First-principles data

| Crystal | System | Theory | Remark | Thermodynamic threshold (T = 0 K) [eV] |
|---|---|---|---|---|
| electron-induced dipolar dissociation (DD) of an isolated BeO molecule into Be⁺ and O⁻ | - | CCSD(T)//ωB97X-D3(BJ) | not checked against measurements | 12.33 |
| the gas-phase dissociative electron attachment e⁻ + Zr(OEt)3 → Zr(OEt)2⁻ + OEt | - | ωB97M-V//ωB97X-D3(BJ) | not checked against measurements; a structure keeps a stray imaginary mode | 4.45 |
| gas-phase dissociative ionization e⁻ + AlMe(NH3) → Al(NH3)⁺ + CH3 + 2 e⁻ | - | ωB97M-V//ωB97X-D3(BJ) | not checked against measurements | 7.76 |
| gas-phase dissociative ionization e⁻ + Mg(vinyl)Cl → MgCl + C2H3⁺ + 2 e⁻ | - | B2GP-PLYP-D3(BJ)//ωB97X-D3(BJ) | not checked against measurements | 11.57 |
| gas-phase dissociative electron attachment e⁻ + MoMe(CO) → MoMe⁻ + CO | - | PBE0-D3(BJ)//ωB97X-D3(BJ) | not checked against measurements | 0.71 |
| the gas-phase ion-pair formation e⁻ + CuCl(PH3) → CuCl⁻ + PH3⁺ + e⁻ | - | r2SCAN-D4//ωB97X-D3(BJ) | not checked against measurements | 10.15 |
| reaction ZrCl₃(OAc)(g) + e⁻ → ZrCl₃⁻(g) + OAc(g) | - | r2SCAN-D4//ωB97X-D3(BJ) | not checked against measurements; a ground state's spin is unsure | 3.73 |
| gas-phase dissociative electron attachment e⁻ + Mg(OH)(OiPr) → Mg(OiPr) + OH⁻ | - | ωB97M-V//ωB97X-D3(BJ) | not checked against measurements | 2.96 |
| the gas-phase dissociative electron attachment e⁻ + BH2(NMe3) → BH(NMe3) + H⁻ | - | CCSD(T)//ωB97X-D3(BJ) | not checked against measurements; a ground state's spin is unsure | 3.34 |
| gas-phase dissociative ionization e⁻ + Zr(OiPr)4 → Zr(OiPr)3 + OiPr⁺ (rearranged) + 2 e⁻ | - | ωB97M-V//ωB97X-D3(BJ) | not checked against measurements | 10.51 |
| gas-phase dissociative electron attachment e⁻ + GeCl4(PMe3) → GeCl3(PMe3) + Cl⁻ | - | B2GP-PLYP-D3(BJ)//ωB97X-D3(BJ) | not checked against measurements | -0.30 |
| reaction TiCl(NH₃)(g) + e⁻ → Ti(NH₃)⁺(g) + Cl(g) + 2e⁻ | - | B2GP-PLYP-D3(BJ)//ωB97X-D3(BJ) | not checked against measurements; a ground state's spin is unsure | 10.06 |
| gas-phase dissociative ionization e⁻ + SnH3(vinyl) → SnH2(vinyl)⁺ + H + 2 e⁻ | - | PBE0-D3(BJ)//ωB97X-D3(BJ) | not checked against measurements | 10.06 |
| gas-phase dissociative ionization e⁻ + BMe2(OMe) → BMe2⁺ + OCH3 + 2 e⁻ | - | PBE0-D3(BJ)//ωB97X-D3(BJ) | not checked against measurements | 11.66 |
| gas-phase ion-pair formation e⁻ + BH2(vinyl) → BH(vinyl)⁺ + H⁻ + e⁻ | - | r2SCAN-D4//ωB97X-D3(BJ) | not checked against measurements | 10.62 |
| gas-phase dissociative electron attachment e⁻ + YCl2(SMe) → YCl(SMe)⁻ + Cl | - | B2GP-PLYP-D3(BJ)//ωB97X-D3(BJ) | not checked against measurements | 3.99 |
| gas-phase dissociative ionization e⁻ + Al(MeCp)Me → Al(MeCp)⁺ + CH3 + 2 e⁻ | - | PBE0-D3(BJ)//ωB97X-D3(BJ) | not checked against measurements | 8.46 |
| gas-phase dissociative ionization e⁻ + triaz → (CH3)2CHNNN + iPr⁺ + 2 e⁻ | parent molecule: the neutral radical of the 1,3-diisopropyltriazenido ligand | ωB97M-V//ωB97X-D3(BJ) | not checked against measurements | 7.94 |
| gas-phase dissociative electron attachment e⁻ + WF6(SMe2) → WF6⁻ + Me2S | - | B2GP-PLYP-D3(BJ)//ωB97X-D3(BJ) | not checked against measurements | -2.83 |
| the gas-phase dissociative ionization e⁻ + tBuF → CH3CF(CH2)CH3 + H⁺ + 2 e⁻ | parent molecule: tert-butyl fluoride | CCSD(T)//ωB97X-D3(BJ) | - | 18.00 |
| gas-phase dissociative ionization e⁻ + GaEtCl2 → GaEtCl⁺ + Cl + 2 e⁻ | - | r2SCAN-D4//ωB97X-D3(BJ) | not checked against measurements | 11.27 |
| the gas-phase dissociative electron attachment e⁻ + RhH(chd) → Rh(chd)⁻ + H | chd: 1,3-cyclohexadiene | PBE0-D3(BJ)//ωB97X-D3(BJ) | not checked against measurements | 2.45 |
| gas-phase dissociative ionization e⁻ + cyclopentanone → C5H7O (SMILES O=C1[CH]CCC1) + H⁺ + 2 e⁻ | - | ωB97M-V//ωB97X-D3(BJ) | - | 17.31 |
| gas-phase negative ion formation via e⁻ + Co(O)H₂ → CoH₂ + O⁻ | - | CCSD(T)//ωB97X-D3(BJ) | not checked against measurements; some of this molecule's thresholds have a large triples correction; spin-contaminated; a species has a lower, rearranged form; the neutral has a lower form | 1.95 |